RPA, on RPBE's structures gives the TlCoTe2 (0001) surface (P-3m1) an OH adsorption energy E_ads calculated within the random-phase approximation (RPA) of 0.33 eV. r²SCAN+D4 gives Bi2SbTe3 (P-3m1) an incompressibility of 29 GPa. a learned potential (on structures that it relaxed and DFT didn't) gives CaO2 (C2/c) (ion: H, by: interstitial, directions: 3) a MLIP hydrogen interstitial migration energy for three-dimensional diffusion of 0.21 eV. HSE06+D3 predicts that Mg4As2Te (P6_3/mmc) has a V/N of 21.3 Å^3/atom. r²SCAN gives Ta2SiB3 (Cmcm) an incompressibility of 275 GPa. r²SCAN+rVV10 predicts that the CsGaTe2 (110) surface (I4/mcm) (remark: about 1.3 eV more on a face of like energy) has an ionization potential (semilocal DFT) of 2.98 eV and a semilocal EA of 1.74 eV. r²SCAN predicts that Mo8Si15S (P4mm) has a magnetic moment per atom of 0.00 μ_B/atom. r²SCAN predicts that KGe3Si2 (C2/m) has a shear modulus of 41 GPa and an elastic modulus (E) of 100 GPa.